With r²SCAN+rVV10, we obtain for monoclinic NpRb2I4Br2 (space group C2/m) an electron effective mass along a direction 4° from [001] of 4.1 m₀, an electron effective mass along b of 4.7 m₀ and a CB effective mass me* at 4° from the a* direction of 8.4 m₀.
With r²SCAN+U, we obtain for orthorhombic NiV2N2H6O6 (space group Pnma) a conduction-band effective mass along a of 0.98 m₀, an electron m* (∥ c) of 9.1 m₀ and an electron effective mass along b of 12 m₀.
With r²SCAN+rVV10, we obtain for HgSnCl4 (space group C2/c) a conduction-band effective mass along a of 0.34 m₀, an electron effective mass along b of 1.5 m₀ and a conduction-band effective mass normal to the (001) plane of 2.4 m₀.
Calculations on Ba3Er4O9 (space group R32) with r2SCAN yield an electron effective mass in the ab plane of 1.3 m₀ and an electron m* (∥ c) of 0.63 m₀.
Calculations on monoclinic C3H16N6O2S3 (space group C2/c) with r²SCAN+rVV10 yield an electron effective mass m* parallel to the reciprocal axis a* of 2.3 m₀, an electron effective mass along b of 2.9 m₀ and an electron m* (∥ c) of 14 m₀.
Calculations on Li2Co3O6 (space group Cc) with r²SCAN+U yield a me* at 6° from [101] of 32 m₀ and an electron effective mass along b of 40 m₀.
With r2SCAN, we obtain for rhombohedral GaZr2P3O12 (space group R-3c) an electron effective mass in the ab plane of 4.9 m₀ and an electron m* (∥ c) of 4.0 m₀.
Calculations on tetragonal SnInRbCl4 (space group I4mm) with r²SCAN+rVV10 yield an electron effective mass in the ab plane of 0.24 m₀.
Calculations on orthorhombic Rb2S3 (space group Cmc21) with r²SCAN+rVV10 yield a conduction-band effective mass along a of 0.33 m₀, an electron m* (∥ c) of 0.69 m₀ and an electron effective mass along b of 3.7 m₀.
With r²SCAN+rVV10, we obtain for C8H5Mn2NO8 (space group P-1) a conduction-band effective mass along a of 6.7 m₀.
With r²SCAN+rVV10, we obtain for monoclinic C7H4ONBr (space group P21) a me* at 3° from a of 6.0 m₀, an electron effective mass along b of 7.2 m₀ and an effective electron mass at 3° to the ab-plane normal of 34 m₀.
Calculations on triclinic NbCrF6 (space group P-1) with r²SCAN+U yield an effective mass of electrons (8° from the normal to the a–c plane) of 3.7 m₀, a me* at 8° from [101] of 14 m₀ and a me* at 7° from [10−1] of 47 m₀.
Calculations on orthorhombic RbH3FPO4 (space group Pna21) with r2SCAN yield an electron effective mass along b of 0.52 m₀, a conduction-band effective mass along a of 0.52 m₀ and an electron m* (∥ c) of 0.55 m₀.
With r²SCAN+rVV10, we obtain for monoclinic NpGa2PbCl8 (space group P2/m) an effective mass of electrons in the [101] direction of 25 m₀.
With r²SCAN+rVV10, we obtain for monoclinic Zn2CdK2Te4 (space group C2/m) an electron effective mass along b of 0.32 m₀, an electron effective mass along a direction 7° from [001] of 0.68 m₀ and a CB effective mass me* at 7° from the a* direction of 3.3 m₀.
With r²SCAN+rVV10, we obtain for monoclinic ReTl2Cl2F4 (space group C2/m) a me* at 16° from a of 4.4 m₀, an effective electron mass at 16° to the ab-plane normal of 13 m₀ and an electron effective mass along b of 17 m₀.
Calculations on NaZr2(PO4)3 (space group R-3c) with r2SCAN yield an electron effective mass in the ab plane of 10 m₀ and an electron m* (∥ c) of 7.5 m₀.
Calculations on monoclinic Li2ScHP2O8 (space group P21) with r2SCAN yield a me* at 5° from a of 6.7 m₀, an electron effective mass along b of 26 m₀ and an effective electron mass at 5° to the ab-plane normal of 44 m₀.
With r2SCAN, we obtain for La2PrNdO4Se3 (space group Amm2) a conduction-band effective mass along a of 0.11 m₀, an electron effective mass along b of 2.4 m₀ and an electron m* (∥ c) of 4.2 m₀.
Calculations on monoclinic Ti2GaKO6 (space group C2/c) with r2SCAN yield an electron effective mass along a direction 7° from [001] of 2.8 m₀, a CB effective mass me* at 7° from the a* direction of 10 m₀ and an electron effective mass along b of 46 m₀.
Calculations on monoclinic HgKIBr2 (space group P21/m) with r²SCAN+rVV10 yield a me* at 16° from a of 0.33 m₀, an electron effective mass along b of 0.58 m₀ and an effective electron mass at 16° to the ab-plane normal of 0.75 m₀.
Calculations on Rb3AcU2Te6 (space group C2/m) with r²SCAN+rVV10 yield an electron effective mass along b of 0.38 m₀, a me* at 2° from a of 0.40 m₀ and an effective electron mass at 2° to the ab-plane normal of 0.68 m₀.
Calculations on C14H9N3O3 (space group P21) with r²SCAN+rVV10 yield a conduction-band effective mass along a of 5.8 m₀ and an electron effective mass along b of 8.9 m₀.
With r²SCAN+rVV10, we obtain for monoclinic C8H16BrCoN4O5 (space group P21/m) an electron effective mass along b of 5.4 m₀.